gas-phase silylation TiCpCl3 + SiH4 → Ti(SiH3)Cl3 + CpH / ωB97X-D3(BJ) / entropy of reaction at 298 K and 1 bar 34.4 J/(mol K) / reaction zero-point energy change ΔE_ZPE 1.6 kJ mol⁻¹
clean (0001) surface of ruthenium, surface Ru atom (bonded to 9 Ru, and to Ru of the adsorbate; level with the adsorbate-free surface's top heavy atom) beside intact adsorbed RuO4, coverage 0.99 per nm² / RPBE ΔSCF on r²SCAN+rVV10 geometries (remark: its lab check passed, but had no case like this; partly dissociated, with a bond stretched by over 18%; at best metastable, as a reacted form is lower) / Ru 3d5/2 core-level binding energy relative to EF (calibrated against one experimental peak) 279.66 eV / Ru 3d5/2 binding energy shift relative to the substrate peak -0.34 eV
the gas-phase dissociative electron attachment e⁻ + ZnMe(OMe) → ZnMe + OCH3⁻ / CCSD(T)//ωB97X-D3(BJ) (remark: not checked against measurements) / 0 K thermochemical limit for the reaction 2.35 eV
low-k organosilicate glass (SiCOH) with a 2:3 CH3:Si ratio (Si27C18O45H54 supercell), reaction Si-O + H2O → Si-OH + H-O of one molecule with one Si-O bond, at one 1.64 Å bond picked for a low product, with the attacked Si bonded to 3 O and 1 C, and the leaving O to 2 Si at an angle of 140° to the bond, with the molecule beside it, before it reacts / r²SCAN+rVV10 (remark: the glass is a bond-switching model) / Bader charge on the attacked Si atom 3.16 e / Bader charge on the leaving O atom -1.65 e / Bader charge on the O atom of the molecule -1.23 e / Bader charge on the transferred H atom 0.61 e
two-atom system of uncharged Pd and Re in free space, lowest electronic state found / scalar-relativistic r²SCAN / energy of the next electron configuration found above the lowest at 1.6 Å separation 0.01 eV / energy of the next electron configuration found above the lowest at 1.8 Å separation 0.74 eV
otherwise clean Ge(001)-2×1, strained by +1.5% in its plane, reaction Cl* + H* → HCl(g) (recombinative desorption) at neighbouring atoms of two dimers in one row (Ge-Cl and Ge-H), 2.64 nm² cell / transition-state theory on RPBE//r²SCAN+rVV10 (remark: r2SCAN+rVV10 missed its lab check on barriers; the products lie above the transition state) / common logarithm of the reaction rate constant over the barrier (s⁻¹) at T = 300 °C 2.4 / common logarithm of the reaction rate constant over the barrier (s⁻¹) at T = 400 °C 4.0 / common logarithm of the reaction rate constant over the barrier (s⁻¹) at T = 500 °C 5.1
F⁻-induced Si–Ge bond scission in the SiGe model cluster SiHF2-GeH3 in water, 3 further explicit waters, etchant at 1 mol/L, associative path / ωB97M-V/SMD//B3LYP-D4 (remark: this method missed its lab check; ωB97M-V's barriers for Ge and SiGe are far above those from measured etch rates) / Δ‡G at 25 °C (greatest increase from the reactants or any preceding local minimum) 43.3 kJ mol⁻¹ / log₁₀(k_TST/s⁻¹) per bond (25 °C, [etchant] = 1 M) 5.2
tantalum diboride in P6/mmm, Co_i migration / r²SCAN (remark: not checked against measurements; the ideal crystal is unstable in this method) / Em in the (001) plane 3.06 eV / Em (3D) 3.25 eV / transition-state solution energy of Co, highest saddle, vs. elemental bulk Co 7.14 eV / energy of the true interstitial relative to the lowest-energy configuration, in which it occupies a host site 2.80 eV / migration barrier for purely interstitial diffusion, without occupying a host lattice site 0.26 eV